According to MACE-MPA-0 (machine-learned potential), monoclinic PbMg5Se6 (C2/m, #12) has a Hill shear modulus of 34.22 GPa, an isotropic Young's modulus in the Voigt–Reuss–Hill (VRH) scheme of 85.79 GPa, a ν (Hill average) of 0.253, a polycrystalline longitudinal sound velocity of 4.581 km/s, an isotropic aggregate V_S of 2.633 km/s and a Debye temperature derived from elastic moduli of 308.4 K. At the PET-MAD-S 1.6+D3(BJ) (machine-learned potential) level, rhombohedral Ti3PtS8 (R-3m, #166) (at 4.5 GPa) shows an average volume per atom of 17.7 A^3/atom. According to PBEsol, orthorhombic Ti3WO8 (Immm, #71) (remark: doubtful) has an average volume per atom of 10.6 A^3/atom. At the OFR2 level, tetragonal Ti4NiAg (P4/mmm, #123) shows a near-Fermi-level density of states (DOS, window half-width ≈ 0.2 eV) of 0.699 states/eV per atom. According to HSE06, tetragonal YFe2Al2 (I4/mmm, #139) (spins ferromagnetic) (remark: doubtful: the cell isn't fully relaxed) has a computed band gap of 0.00 eV. At the r²SCAN level, tetragonal Mg2GeO4 (I-42d, #122) (+3% biaxial strain in the (001) plane) shows a strain energy per atom of 8.566 meV per atom and an average in-plane stress (σ_xx + σ_yy)/2 (tensile > 0) of 4.088 GPa. According to PBEsol, rhombohedral PbLa2ZrO6 (R32, #155) has a formation energy from the elements of -2.68 eV atom⁻¹. According to PBEsol, rhombohedral Ag3TaSSe3 (R3m, #160) (remark: without LO-TO splitting) has a maximum zone-center phonon frequency (no LO-TO splitting) of 378 cm⁻¹. According to r²SCAN, a sheet of B2NSb has an electron affinity (EA) of 4.34 eV. At the r²SCAN level, Fe3CoMnNi (P4mm) shows a near-Fermi-level density of states (DOS, window half-width ≈ 0.2 eV) of 0.844 states/eV per atom, a spin polarization near the Fermi level of -44.02 % and a maximum local spin moment of 3.046 μB. At the MGGAC level, monoclinic Zn2SeTe (Cm, #8) shows a hole effective mass (harmonic mean over directions) of 0.361 m0. At the LDA level, trigonal CsRbCdFeH6 (P3m1, #156) (remark: doubtful) shows a hole effective mass (harmonic mean over directions) of 7.037 m0. At the LDA level, ZrPtS4 (P2/m) (+1% biaxial strain in the (100) plane) shows an electron effective mass of 0.43 m0. At the r²SCAN+D3(BJ) level, triclinic C10H2F4O2Se (P-1, #2) (remark: doubtful) shows a hole effective mass (harmonic mean over directions) of 7.229 m0. At the BLYP level, trigonal BaScRhO6 (P312, #149) shows a computed band gap of 0.00 eV. According to RPA@r²SCAN, Li3PO4 (I-42m) has a formation energy from the elements of -2.59 eV atom⁻¹. When Li3PO4 (phase not stated) is measured, the formation enthalpy is -2095.8 kJ/mol (298.15 K).